DFT results

crystal & symmetry & functional & remark & effective mass of electrons [m0] \\
\hline
Pb2HgZn3Te6 & P3m1 & MS0 & - & 0.55 \\
ordered Cs$_{0.6}$Li$_{0.4}$I & Imm2, orthorhombic & AM05 & doubtful: it relaxed to a cell whose proportions differ from the given one's by over 8% & 0.29 \\
Al$_2$S$_2$BrI & Pmm2, orthorhombic & LDA & - & 0.41 \\
In$_2$Ga$_2$AlAs$_4$P & Cm, monoclinic & PBEsol & - & 0.04 \\
Cd$_2$PbS$_2$Te & I$\bar{4}$m2, tetragonal & PBEsol & - & 0.33 \\
Li4TeSeS4 & C2/m & r2SCAN & - & 0.39 \\
Ti$_2$N$_2$O & Cmc2$_1$, orthorhombic & r2SCAN & - & 0.92 \\
Ga4BP5 & I-4m2 & MGGAC & - & 0.43 \\
GaAlB$_2$P$_4$ & Pm, monoclinic & r2SCAN & doubtful & 0.33 \\
Zn$_3$CdAl$_2$P$_2$N$_8$ & P1, triclinic & r2SCAN & - & 0.33 \\
Sr2AsBr & R-3m & mBEEF & - & 0.49 \\
Ga$_2$Ge$_2$O$_7$ & C2/m, monoclinic & r2SCAN & - & 0.28 \\
ZnIn$_3$AsTe$_4$ & P1, triclinic & r2SCAN & - & 0.10 \\
half-Heusler VCoGe & - & r2SCAN & - & 0.43 \\
Cs$_2$Al$_2$P$_2$S & C2/m, monoclinic & PBEsol & - & 0.39 \\
ZnMoO4 & C2/c & HISS & - & 1.83 \\
Al$_5$Sb$_3$Se$_3$ & Pmm2, orthorhombic & LDA & - & 0.20 \\
Rb$_2$KInI$_4$ & P2/m, monoclinic & r2SCAN & doubtful & 0.54 \\
YAuO$_2$ & R$\bar{3}$m, rhombohedral & SCAN+rVV10 & - & 0.37 \\
Cu2CdSiO4 & C2/m & HSE06 & - & 0.49 \\
cesium hexafluorohafnate & Fm$\bar{3}$m, cubic & r2SCAN & - & 0.49 \\
YIn$_2$AlN$_4$ & Pm, monoclinic & rMS-RPBEl & - & 0.14 \\
Au$_2$Cu$_2$TiS$_4$ & I$\bar{4}$2m, tetragonal & r2SCAN & - & 0.64 \\
Sr$_3$AsClBr$_2$ & P4/mmm, tetragonal & HSE06 & - & 0.41 \\